Computed values

Formula, Symmetry, Case, Theory, Remark, Mean electron effective mass [electron masses]
orthorhombic AlB3N4, "Imm2, #44", -, PBE+D3(BJ), doubtful, 0.95
sulvanite Cu3TaS4, -, -, rSCAN, -, 1.20
In4AlP5, R3m, -, r2SCAN meta-GGA, -, 0.10
rhombohedral InAlO3, "R3c, #161", "+4.5% biaxial strain in (0001), no Poisson relaxation", GGA-PBE, -, 0.22